Computed values

[transition-state theory on rev-vdW-DF2//r2SCAN+rVV10] methylated a-SiO₂ representing SiOCH, with surface densities of 2.8 nm⁻² for Si-CH₃ and 1.4 nm⁻² for OH, diethyl sulfide adsorbed, 1.45 nm² periodic slab, gas held at 10 Pa (remark: not checked against measurements; one patch of a glass that a learned potential made; the slab may have a lower form): log10 of the equilibrium fractional coverage by the intact molecule at 250 °C, ignoring reactions = -6.4
[transition-state theory on optB88-vdW//r2SCAN+rVV10] clean Cu(111), bis(cyclopentadienyl)ruthenium adsorbed on a full inhibitor layer of aniline (bound by aniline → C6H6N* + ½ H2; 5.4 per nm²), less one molecule per cell,, slab cell with a surface area of 1.48 nm² (remark: not checked against measurements; with estimated vibrations): Arrhenius activation energy of molecular desorption at 250 °C = 0.63 eV, log10[k_des,mol (s⁻¹)] at 150 °C = 8.8, log10[k_des,mol (s⁻¹)] at 250 °C = 10.2, log10[k_des,mol (s⁻¹)] at 350 °C = 11.2